Simulation summary

HSE06 on r²SCAN geometries run on Fd-3m diamond doped to a level of 1.4×10²¹/cm³ by replacing 0.781% of its C with B, periodic neutral impurities, r2SCAN lattice of the undoped host, spin-orbit coupling neglected (remark: this method missed its lab check) finished: calculated bandgap shift upon doping, measured between the host-like band edges = -0.162 eV
LDA on r²SCAN+rVV10 geometries run on 180° domain wall on (010) in ferroelectric orthorhombic Pca2_1 Hf0.5Zr0.5O2 with Sc substituted for Hf at the wall, tetragonal pattern unchanged across the wall, polar layers unshifted, cations ordered in alternating planes ⊥ c, charge q = -1, defect position (0, 0, 0) in nonpolar parent-cell coordinates, wall area 53 Å²/defect, non-crossing wall motion (each O stays in its own cation tetrahedron) (remark: not checked against measurements; uncorrected for its images' field, which can attract the wall; may be far too low, as this method favours a form midway through the step) finished: barrier to the wall stepping through the defect in the more favorable direction = 0.033 eV, activation energy of the single wall step that crosses the defect, taken in the harder direction = 0.168 eV
r²SCAN+rVV10//rev-vdW-DF2 run on the reaction WOCl4* → WCl4* + O* on Si-terminated tetragonal WSi2(112) precovered with 12.1 O per nm², 1.24 nm² cell (remark: the same calculation in rev-vdW-DF2 missed its lab check on clean surfaces' barriers; the surface itself rearranges; it may split as it lands; the barrier may be far too high, as the path may not begin at the reactant's lowest pose; the layer rearranges into a higher form than its reference, and a lower one may exist; may include a further rebuilding of the surface) finished: barrier height from the adsorbed reactant to the transition state = 1.79 eV
RPBE ΔSCF on r²SCAN+rVV10 geometries run on adsorbate-free Cu (111) facet, surface Cu atom (bonded to 9 Cu, and to N of the adsorbate; 0.2 Å above the adsorbate-free surface's top heavy atom) beside intact adsorbed SiH2(NHtBu)2, adsorbate coverage of 0.67 per nm² (remark: its lab check passed, but had no case like this) finished: binding energy of the Cu 2p3/2 photoemission line (zero at the Fermi level, calibrated using one measured line) = 932.59 eV, Cu 2p3/2 binding energy shift relative to the substrate peak = -0.23 eV
r²SCAN+rVV10 run on Si0.5Ge0.5(100)-(2×1), with one Cl on each dimer atom, etch step (*Ge)(*Si)(*SiCl)GeCl + Cl(g) → (*Ge)(*SiCl)GeCl2 + *Si• (Cl• breaking the Ge-Si back bond, from the Ge side), at a site where one Ge atom starts bonded to Cl at 2.16, Si at 2.41, Si at 2.47, Ge at 2.44 Å, 1.22 nm² cell (remark: not checked against measurements; its electronic state is in doubt; one random arrangement of the alloy; other bonds change too; without the halogen atom's spin-orbit coupling) finished: E(product) − E(separated reactants) = -1.29 eV
HSE06 ΔSCF on r²SCAN+rVV10 geometries run on hydroxylated anatase TiO2(001), with 4.7 terminal OH per nm², Cl atom (in Cl5Si2; bonded to Si; one of 5 alike) of the adsorbed product of the step O-H* + Si2Cl6 → O-Si(SiCl3)Cl2* + HCl (SiCl3 = trichlorosilyl), coverage 0.78 per nm² (remark: its lab check passed, but had no case like this; the real surface's full reconstruction is left out; the product may have lower forms) finished: Cl 2p3/2 core-level binding energy (CLBE, from the surface's pre-adsorption vacuum level, aligned to one measured peak) = 205.34 eV
CCSD(T)//ωB97X-D3(BJ) run on gas-phase dissociative ionization e⁻ + Sn(allyl)Cl3 → Sn(allyl)Cl2 + Cl⁺ + 2 e⁻ (remark: not checked against measurements) finished: thermochemical reaction threshold ΔE(0 K) = 16.59 eV
LAK on r²SCAN geometries run on amorphous indium-gallium oxide (1:2 In:Ga), O atom (bonded to 1 In and 2 Ga; 2.98 Å from the defect) at interstitial H (charge -1; as H on metal; nearest metals Ga at 1.7 Å, Ga at 1.9 Å, In at 3.3 Å, Ga at 3.4 Å and Ga at 3.4 Å) (remark: such values missed their lab check; a learned potential made the glass; usually not the lowest form at this charge) finished: ¹⁷O quadrupolar coupling constant C_Q = -3.65 MHz
r²SCAN ΔSCF on r²SCAN+rVV10 geometries run on CoSi2(111) without adsorbates, its outer trilayer consisting of one Co plane between two Si planes, Cl atom (in Cl2OW; bonded to W, and to Si and Co of the surface) of reacted WOCl4 (split into Cl2OW (on Co and Si), Cl (on Si) and Cl (on Co and Si)), adsorbate coverage of 0.91 per nm² (remark: not checked against measurements; other products may be lower) finished: Cl 2p3/2 BE shift (after adding the work function of the surface without adsorbates, reference: Cl attached to W in WOCl4 vapor) = -1.61 eV, Cl 2p3/2 BE shift, initial-state part (adsorbate-free surface WF added, reference: Cl bonded to W in gas-phase WOCl4) = 0.94 eV, Cl 2p3/2 BE shift due to final-state effects, referenced to Cl bound to W in WOCl4 vapor (WF of the adsorbate-free surface added to the BE) = -2.55 eV
r²SCAN run on calcium difluoride in Fm-3m, cubic, complex of interstitial F and a substitutional O impurity at the F site, charge -1, C3v symmetry, local vibrational mode: the highest of 3, shared by the defect's O and F finished: wave number within the harmonic approximation = 474 cm-1, ¹⁸O-labelled mode wavenumber in the harmonic approximation (label replacing the ¹⁶O of the defect) = 457 cm-1, harmonic wavenumber (⁴⁴Ca in place of ⁴⁰Ca at a Ca 2.32 Å from the defect's O) = 473 cm-1
r²SCAN run on P-doped β-Ga2O3 (C2/m, 8.33% of Ga sites substituted, 3.2×10²¹ cm⁻³), neutral impurity under periodic boundary conditions, site surrounded by 4 O, site-symmetry group m (Cs), cell held at the undoped r2SCAN lattice, without spin-orbit coupling (remark: not checked against measurements; another form is close in energy, and other methods may prefer it) finished: calculated centroid of the P p-derived gap state above the VBM = 1.88 eV, calculated P p gap-state band bottom, measured from the valence-band maximum = 1.57 eV, calculated top of the phosphorus p in-gap level with respect to the valence-band top = 2.08 eV, occupancy of the P p level in the band gap = 100 %, P p gap level, fraction on P = 32 %
r²SCAN+rVV10//rev-vdW-DF2 run on reaction Ru(cymene)(tmm)* + O* → Ru(cyclo[C(C(CH3)2)CHCHC(CH3)CHCH])(tmm)* + OH* on Ru(0001) precovered with 7.5 O per nm², 1.59 nm² cell, cymene: p-cymene, tmm: trimethylenemethane (remark: the same calculation in rev-vdW-DF2 missed its lab check on clean surfaces' barriers; the clean surface's cell may differ in width; the clean surface's value is doubtful) finished: ΔΔE_TS (covered − clean, each vs. gas phase) = 1.21 eV
r²SCAN-D4/SMD//B3LYP-D4 with 12 explicit outer waters run on aqueous equilibrium [Ni(C2H3O2)2(H2O)3] + C2H3O2⁻ ⇌ [Ni(C2H3O2)3(H2O)3]⁻, ligand, in any protonation state: acetate (remark: the same calculation in ωB97M-V/SMD missed its lab check; the method's mean absolute error on like measurements is 2.9 log units) finished: decadic logarithm of the complexation constant at 25 °C = 2.9
rev-vdW-DF2 run on adsorbed CC(O)CC(O)O on Ir(100) finished: total net Bader charge summed over the adsorbate atoms = -1.08 e, ΔΦ upon adsorption (1 adsorbate per 1.19 nm²) = 0.77 eV, upper end of the adsorbate's harmonic vibrational spectrum = 1764 cm-1
DD-PBE0 on HSE06 geometries run on rutile stannic oxide, substitutional Os impurity at the Sn site, charge +1, spin 3/2, about D2h symmetry, nucleus: Os with 6 O at 1.96 to 1.98 Å, part of the defect and with the most spin (remark: transition-metal guests' couplings missed their lab check; the orbital term is left out, and may be large; the isotropic part lacks core polarization) finished: dipolar hyperfine coupling constant T of ¹⁸⁹Os (A∥ = A_iso + 2T) = 2.40 MHz
CCSD(T)//ωB97X-D3(BJ) run on gas-phase dissociative ionization e⁻ + CuCl(PMe3) → CuCl⁺ + PMe3 + 2 e⁻ (remark: not checked against measurements) finished: thermochemical reaction threshold ΔE(0 K) = 12.59 eV